Crystal; Space group; Case; Theory; Remark; Result
gaseous HfCl3(NCO)⁺; -; doublet, cation of: trichloro(isocyanato)hafnium; ωB97X-D3(BJ); -; largest Cl–Hf–N bond angle 108 deg
tetragonal-phase ZrO2 with space group P42/nmc; -; coherent with the (011) plane of the polar phase at 0% biaxial strain, in its own most stable orientation; LDA; not checked against measurements; "smallest pseudocubic lattice constant 5.021 Å; b_pc (a_pc ≤ b_pc ≤ c_pc) 5.021 Å; longest pseudocubic lattice parameter 5.213 Å"
gas-phase NH3⁺ formation via e⁻ + AlH2(NH3) → AlH2 + NH3⁺ + 2e⁻; -; -; CCSD(T)//ωB97X-D3(BJ); not checked against measurements; 0 K thermochemical threshold energy 11.12 eV
the Σ3 (111)[1-10] symmetric tilt grain boundary in CsCl-type RhAl; -; -; LAK + Landauer transport; "the same calculation in r2SCAN missed its lab check on pure metals' clean boundaries; may not be converged"; "Sharvin-corrected specific resistance 1.22 fΩ m²; mean electron reflectivity 33.0 %; area-normalised Landauer conductance, G/A 0.2717 ×10¹⁵ S/m²"
Ga2O3 in the amorphous phase; -; "O atom (neighbours Ga at 1.83 Å (which has 4 O), Ga at 1.92 Å (3 O), Ga at 1.94 Å (4 O); 2.78 Å from the defect) at an O vacancy holding one H (charge 0; as H on metal; the missing O was bonded to 3 Ga; nearest metals Ga at 1.8 Å, Ga at 1.9 Å, Ga at 2.1 Å, Ga at 3.1 Å and Ga at 3.3 Å)"; r²SCAN; "not checked against measurements; a learned potential made the glass; this form is never the stable one in HSE06"; "A_iso(¹⁷O) -40.8 MHz; oxygen-17 principal hyperfine parameter A of smallest magnitude -33.6 MHz; ¹⁷O hyperfine coupling A_yy (intermediate-magnitude principal value) -33.7 MHz; principal value of A(¹⁷O) with the largest magnitude -55.1 MHz"
the reaction SiH3N(C(CH3)(NCH(CH3)2))(CH(CH3)2)* → iPr-amd* + SiH3* on Co/Si-terminated CoSi(100); -; iPr-amd: N,N'-diisopropylacetamidinate; rev-vdW-DF2; "this method missed its lab check; a lower path, on which other bonds change too, may exist; it probably has a faster way to split"; "barrier height from the adsorbed reactant to the transition state 1.68 eV; TS energy vs. gas-phase reactant -0.85 eV"
bare Al(111); -; "N atom (bonded to 2 C and Hf; one of 2 alike) of intact adsorbed Hf(NMe2)4, coverage 0.91 per nm²"; r2SCAN ΔSCF on r2SCAN+rVV10 geometries; "not checked against measurements; the hole is probably overscreened in this small cell; a charge-transfer final state, so the main line may lie higher"; "work-function-corrected N 1s BE shift (adsorbate-free surface Φ added) relative to N bonded to 2 C and Hf in gas-phase TDMAHf -0.28 eV; final-state (screening) part of the N 1s shift (relative to N bonded to 2 C and Hf in gaseous Hf(NMe2)4, after adding the adsorbate-free surface's work function) -1.68 eV"
surface reaction Al(CH3)Br2* → Al(CH3)Br* + Br* on the Al-terminated γ-TiAl(110) surface; -; -; rev-vdW-DF2; -; "d(Al–Br) at the transition state for the bond being cleaved 3.18 Å; magnitude of the imaginary frequency at the transition state in the rigid-slab approximation 41 1/cm; net Bader charge on the adsorbate in the activated complex -1.23 e; zero-point energy correction to the forward activation energy -0.01 eV"
InGaZnO4 in a low-density amorphous state at 4.75 g/cm³; -; 24 In atoms, quenched, defect-free, sample ID 3; r²SCAN; "such values missed their lab check, which had only other elements; a learned potential made the glass"; "¹¹⁵In C_Q magnitude averaged over all sites 205 MHz; mean absolute value of C_Q (e²qQ/h) for ¹¹⁵In in the 3 InO4 polyhedra 295 MHz; mean absolute value of C_Q (e²qQ/h) for ¹¹⁵In in the 17 InO5 polyhedra 193 MHz; mean absolute value of C_Q (e²qQ/h) for ¹¹⁵In in the 4 InO6 polyhedra 191 MHz"
tetragonal WSi2; I4/mmm, tetragonal; free-standing 1.17 nm thick (001) film, 9 atomic layers, Si termination top and bottom, bulk-truncated d_12(Si–W) = 1.29 Å; RPBE on rescaled r2SCAN geometries; -; g(E_F), electronic density of states per atom at the Fermi level 0.488 states/(eV atom)
adsorbed Sn cluster of size n = 4 on Mo(110); -; adsorbed without reacting with the surface; r2SCAN+rVV10; this method missed its lab check; energy of the heaped or upright form less the flat-lying form 1.51 eV
adsorbed SiH4 on bare Ru(10-10); -; coverage 1.09 per nm², reacted: split into SiH (on Ru) and 3 × H (on Ru), 3 Si-H bonds opened; rev-vdW-DF2; -; shortest bond length between an Si atom of the adsorbate and an Ru atom of the surface 2.43 Å
model SiOCH: methylated a-SiO2, 2.8 Si-CH3 nm⁻², 1.4 OH nm⁻²; -; "reaction O-H* + Ru(cymene)(chd) → O-Ru(chd)(cymene·H)* (Ru(cymene)(chd) = (1,3-cyclohexadiene)(p-cymene)ruthenium) at a full inhibitor layer of (dimethylamino)trimethylsilane (bound by SiMe3(NMe2) + H* → SiC3H9* + C2H7N; 0.7 per nm²), in-plane cell area 1.45 nm²"; rev-vdW-DF2//r2SCAN+rVV10; "not checked against measurements; one patch of a glass that a learned potential made; the slab may have a lower form"; ΔE, separated reactants → adsorbed products 0.60 eV
OH-terminated amorphous HfO2 (6.7 OH nm⁻²); -; "reaction [C5H7O2]* + Hf(NMe2)4 → NMe2* + [C5H7O2]Hf(NMe2)3* (Hf(NMe2)4 = tetrakis(dimethylamido)hafnium) at a full inhibitor layer of acetylacetone (enol) (bound by Hacac + OH* → C5H7O2* + H2O; 3.3 per nm²), less one molecule per cell,, in-plane cell area 1.19 nm²"; ωB97M-V//r2SCAN+rVV10; "not checked against measurements; from a constrained structure, not a true saddle; one patch of a glass that a learned potential made; the constraint may raise the top"; "TS energy relative to separated reactants 0.98 eV; surface reaction barrier starting from the adsorbed state 1.84 eV"
a 5-atom Mo cluster on monolayer 1T-PtSe2; -; lowest flat-lying form; r2SCAN+rVV10; the flat form isn't level; "shortest Mo-Mo distance in the cluster 2.20 Å; distance to the nearest surface Se atom 2.37 Å; q_B(cluster) 2.06 e; net spin magnetisation of the cluster by Hirshfeld partitioning 1.7 μB; E_adh (vs. isolated cluster at its as-adsorbed geometry, positive if bound) 6.68 eV"
cubic diamond (C); -; germanium at a substitutional site adjacent to oxygen at a substitutional site, most stable configuration of each charge state; r²SCAN; -; "P_min (q = +1, E_F at VBM), lowest principal value of the elastic dipole tensor P_ij (P > 0 for expansion) 22.8 eV; intermediate principal value of the elastic dipole tensor (positive = expansive) for charge state +1, Fermi level at the VBM 33.7 eV; largest eigenvalue of the defect force-dipole tensor at charge +1, with the Fermi level at the valence band edge (positive when the defect expands the lattice) 54.6 eV"
a-In-Zn-O (In:Zn = 1:5) containing an O_i defect; -; at a site where it rests at charge 0 as a peroxide ion, with O bonded to Zn at 1.99 Å, Zn at 2.01 Å, Zn at 2.30 Å, and O bonded to Zn at 1.96 Å, Zn at 2.05 Å, Fermi level at the conduction band minimum, against ½O2; r²SCAN; "a learned potential made the glass; not checked against measurements, and a related check on crystals missed; one site in one model; in a larger cell the conduction band may take its electrons"; E^f (q = -2) 0.28 eV
the reaction CH2* → CH* + H* on Al-terminated Al3Ta(110); -; -; rev-vdW-DF2; this method missed its lab check; barrier height from the adsorbed reactant to the transition state 0.91 eV
free-standing slab model of the anatase (I41/amd) TiO2 (100) surface containing 12 cation layers; -; bare surfaces; LDA on r2SCAN+rVV10 geometries; "not checked against measurements; these methods wrongly put other TiO2 phases below rutile"; "energy difference ΔE relative to the bulk tetragonal rutile (P42/mnm) phase 136.1 meV per cation; E_rel of the parent bulk (ref. bulk rutile, P42/mnm) -35.8 meV per cation"
wurtzite AlN; P63mc; Hf on Al's site, charge +1, no free-carrier scattering, averaged over directions; r2SCAN + T-matrix and Boltzmann transport; "this method missed its lab check on dopants that give free carriers; the defect's scattering is probably a little low"; "lattice thermal conductivity at 300 K for a defect concentration of 1 × 10¹⁷ cm⁻³ 341 W m⁻¹ K⁻¹; κ_L at 300 K with 1 × 10¹⁸ defects/cm³ 318 W m⁻¹ K⁻¹; lattice thermal conductivity at 300 K for a defect concentration of 1 × 10¹⁹ cm⁻³ 242 W m⁻¹ K⁻¹; k_ph (300 K, defect conc. 1e20 cm⁻³) 114 W m⁻¹ K⁻¹; phononic thermal conductivity at 300 K with 1 × 10²¹ defects per cubic centimetre 29.7 W m⁻¹ K⁻¹"
In-Zn-O in the amorphous phase (In:Zn at. ratio 1:1); -; "O atom (bonded to 2 In and 2 Zn; to 3 In and 1 Zn without the defect; 2.25 Å from the defect) at an O vacancy holding two H (charge 0; as two H on metals; the missing O was bonded to 2 In and 1 Zn; nearest metals Zn at 1.9 Å, In at 2.0 Å, In at 2.1 Å, In at 3.1 Å and In at 3.4 Å)"; r²SCAN; "not checked against measurements; a learned potential made the glass; includes a lasting rearrangement of the glass; with the core hole its sign may differ"; "ΔE_B(O 1s, initial state) with respect to the pristine-film O average 0.09 eV; initial-state contribution to the O 1s binding energy shift, referenced to the same atom with no defect present 0.11 eV"
gas-phase OH⁺ formation via e⁻ + ZrCl2(OH)2 → ZrCl2(OH) + OH⁺ + 2e⁻; -; -; PBE0-D3(BJ)//ωB97X-D3(BJ); not checked against measurements; 0 K thermochemical threshold energy 18.20 eV
clean (100) surface of TiN; -; "reaction HfCl4 → HfCl4* (between the inhibitors) at a full inhibitor layer of ethanol (bound by EtOH → C2H5O* + ½ H2; 6.7 per nm²), less one molecule per cell,, cell footprint 1.78 nm², gas pressure set to 10 Pa"; transition-state theory on optB88-vdW//r2SCAN+rVV10; "not checked against measurements; from a constrained structure, not a true saddle; the product can fall back, so it assumes a further step that takes 1 s; the top may be a constrained point on the way into the layer; with estimated vibrations"; "log₁₀ of the net reaction rate per surface site (s⁻¹) at 150 °C, side reactions ignored 3.2; log₁₀ of the net reaction rate per surface site (s⁻¹) at 250 °C, side reactions ignored 1.4; log₁₀ of the net reaction rate per surface site (s⁻¹) at 350 °C, side reactions ignored -0.9"
β-Si3N4; P6_3/m, hexagonal; silicon vacancy defect, charge 0, spin 1, about Cs symmetry, nucleus: N with 1 N at 1.50 Å and 2 Si at 1.73 to 1.77 Å, part of the defect, 3.86 Å from the atom with the most spin; HSE06; -; "¹⁴N principal hyperfine coupling constant (smallest in magnitude) -0.06 MHz; ¹⁴N A-tensor eigenvalue of intermediate magnitude -0.24 MHz; ¹⁴N hyperfine A-tensor eigenvalue with the largest absolute value -0.26 MHz; part of the ¹⁴N hyperfine constant a_iso due to core-electron spin polarization 0.00 MHz"